formula & space group & method & avg. Bader charge (Ir) [e] & avg. Bader charge (In) [e] & avg. Bader charge (B) [e] \\
\hline
iridium indium boride (Ir₂InB₂) & Fddd & r2SCAN & -0.79 & 1.05 & 0.27 \\